First-principles data

Crystal; Symmetry; Case; Functional; Remark; Surface energy γ [J m⁻²]
orthorhombic Hf-Al compound Hf₂Al₃(1 0 0) surface; No. 43; 4.7 Å thick film; LDA; doubtful: it includes the strain energy of another functional's geometry; 2.01